1. aqueous cleavage of the Si-Si bond of Si(AsH2)(SiH3)(OH)-SiH3 (a cluster model of silicon with arsenic) by water, microsolvated by 3 additional waters, in pure water, direct adduct-free channel: LC-ωPBE-D3(BJ)/SMD//B3LYP-D4 (remark: this method missed its lab check; the change with temperature is unreliable) log10 k (Eyring, per bond, k in s⁻¹, 80 °C, pure water) -6.7, log10 k (Eyring, per bond, k in s⁻¹, 160 °C, pure water) -4.7
2. Si–Si bond cleavage by water in the presence of aqueous ethylenediamine in the Si model cluster SiH(SiH3)2-SiH3, 3 additional explicit water molecules, 1 M etchant, associative mechanism: PBE0-D3(BJ)/SMD//B3LYP-D4 (remark: this method missed its lab check; the change with temperature is unreliable) log10 of the per-bond transition state theory rate in s⁻¹ at 80 °C in 1 M etchant 0.7
3. aqueous-phase scission of the Si-O linkage by HF with H3O⁺ in the Si(CH3)2(OH)-OSiH3 cluster representing a low-κ organosilicate dielectric, 3 more waters included explicitly, 1 mol dm⁻³ etchant with its components already associated, proceeds directly with no adduct: LC-ωPBE-D3(BJ)/SMD//B3LYP-D4 (remark: this method missed its lab check; the change with temperature is unreliable) log10 of the Eyring rate constant per bond (s⁻¹) at 80 °C and 1 M preassociated etchant -1.2
4. Nb–N bond scission by HF(aq) in the NbO(OH)2-NHNbO(OH)2 cluster model of an oxidized Nb nitride surface, 3 additional explicit water molecules, 1 M etchant, pathway in which the metal first binds the incoming group: PBE0-D3(BJ)/SMD//B3LYP-D4 (remark: this method missed its lab check; the change with temperature is unreliable; the metal has fewer neighbors than in many solids, so may react far more easily than its film; the metal may hold too few waters; ωB97M-V's barriers on metals are below measured ones; forms with a further bridge, which can be much lower, were left out) log10 of the per-bond transition state theory rate in s⁻¹ at 80 °C in 1 M etchant 7.8
5. aqueous cleavage of the Hf-N bond of Hf(NH2)3-NHHf(NH2)3 (a cluster model of a nitrogen-rich nitride of Hf) by HF, 3 additional explicit water molecules, 1 M etchant, pathway in which the metal first binds the incoming group: r2SCAN-D4/SMD//B3LYP-D4 (remark: this method missed its lab check; the change with temperature is unreliable; the metal has fewer neighbors than in many solids, so may react far more easily than its film; the metal may hold too few waters; ωB97M-V's barriers on metals are below measured ones; forms with a further bridge, which can be much lower, were left out) log10 of the per-bond transition state theory rate in s⁻¹ at 80 °C in 1 M etchant 6.8
6. breaking of the Si-N bond in a cluster model of SiCN, Si(CH2SiH3)(OH)2-NHSiH3, by HF with H3O⁺ participation in the aqueous phase, 3 additional explicit water molecules, 1 M preassociated etchant, associative pathway: ωB97M-V/C-PCM//B3LYP-D4 (remark: this method missed its lab check; the change with temperature is unreliable; ωB97M-V's Si-N barriers are far below those from measured etch rates) log10 of the Eyring rate constant per bond (s⁻¹) at 80 °C and 1 M preassociated etchant 8.8
7. the aqueous cleavage of the Si-Si bond of Si(OH)3-SiH2OH (a cluster model of silicon) by HF, 3 further explicit waters, etchant at 1 mol/L, associative path: r2SCAN-D4/SMD//B3LYP-D4 (remark: this method missed its lab check; the change with temperature is unreliable) log10 of the per-bond transition state theory rate in s⁻¹ at 80 °C in 1 M etchant 0.0
8. NH4⁺-assisted cleavage by F⁻ of the Si–O bond in a Si(OSiH3)F2-OSiH3 cluster representing SiO2 in water, 3 additional explicit water molecules, 1 M preassociated etchant, associative pathway: r2SCAN-D4/SMD//B3LYP-D4 (remark: this method missed its lab check; the change with temperature is unreliable) log10 of the Eyring rate constant per bond (s⁻¹) at 80 °C and 1 M preassociated etchant 6.6